Task: estimate the HISS result for Fe substituting for Ge (Fe_Ge) in GeAs2Te4 (No. 166) (14.3% Fe substitution).
Answer: total spin moment per cell 4 μB and highest spin magnetic moment among all atomic sites 3.589 μB

Task: estimate the r2SCAN result for Cu2TiSeTe2 (No. 36).
Answer: formation energy per atom -0.48 eV atom⁻¹

Task: estimate the r²SCAN+SOC result for the (100) surface of ZrIrSi (Pnma) (9.8 Å film) (remark: doubtful: it includes the strain energy of another functional's geometry).
Answer: γ_surf 2.61 J/m^2

Task: estimate the r2SCAN result for the (110) surface of Zr3Co2Cu (No. 123) (9.0 Å thick layer).
Answer: γ_surf 1.59 J/m^2

Q: What does LDA give for a neutral Ag vacancy in AgIn3As2Se2 (P-4m2) (32-atom cell, from the pure elements)?
A: The formation enthalpy is 0.69 eV.

Task: estimate the PBEsol result for In substituting for Ni (4-fold site) in Ni2VS4 (Imma) (1 in 8).
Answer: density of electronic states g(E) within roughly 0.4 eV on either side of the Fermi level 0.589 states/eV per atom, total spin moment per cell 0.000 μB and highest spin magnetic moment among all atomic sites 0.000 μB

Q: What does HSE06 give for Pb substituting for Ga (2-fold site) in FeGa3 (P42/mnm) (8.33% Pb) (remark: doubtful: the run may have ended in a false, metastable or unconverged electronic or spin state)?
A: The calculated electronic gap between occupied and empty levels is 0.000 eV, the total spin moment per cell is 0.999 μB and the highest spin magnetic moment among all atomic sites is 1.328 μB.

Task: estimate the PBEsol+DMFT result for Mo2CrPdN (No. 123).
Answer: largest screened d-shell local moment in the paramagnetic phase 1.578 μB, largest instantaneous d-shell magnetic moment 2.585 μB and quasiparticle mass renormalization 2.025

Q: What does SevenNet-l3i5 (machine-learned potential) give for W3Cr (No. 225)?
A: The formation energy per atom is 0.07 eV atom⁻¹.

Q: What does sX-LDA give for Ca substituting for Mg in MgGa2Te4 (I-4) (1 in 5)?
A: The calculated largest E_g near the Fermi energy is 1.972 eV and the calculated electronic gap between occupied and empty levels is 1.972 eV.

Task: estimate the HSE06 result for Sn substituting for Zn in PdCu6Zn (P-6m2) (1 in 6).
Answer: substitution energy 0.05 eV

Task: estimate the SevenNet-l3i5 (machine-learned potential) result for CsGaBiH (No. 156).
Answer: incompressibility 10 GPa